First-principles data

optB88-vdW predicts that the (100) NbO2 surface (space group P-1, No. 2) (8.3 Å film) has a density of states within about 0.2 eV of the Fermi level of 0.335 states/eV per atom.